{"compound": "SrNiIrO6", "space_group": "P312, no. 149", "method": "r2SCAN+U", "Ni–O nearest-neighbor distance [angstrom]": 1.87, "Ir–O nearest-neighbor distance [angstrom]": 1.92, "Sr–O nearest-neighbor distance [angstrom]": 2.50}
{"compound": "Zr4IrCu", "space_group": "I422", "method": "r²SCAN", "volume-normalised absorption cross-section of a small spherical particle in water over 400–700 nm [μm²/μm³]": 15, "volume-normalised absorption cross-section of a small spherical particle in water over 700–1350 nm [μm²/μm³]": 4.2}
{"compound": "TiGeO4", "space_group": "P21/c", "method": "r²SCAN", "shear modulus [GPa]": 131, "modulus of elasticity [GPa]": 332, "Poisson's coefficient ν": 0.27, "crystallographic density Dx [g cm⁻³]": 5.18, "B [GPa]": 240, "AU": 1.0}
{"compound": "Rh4PdPt4", "space_group": "I4/mmm, no. 139", "method": "r²SCAN", "formation enthalpy [eV/atom]": 0.0}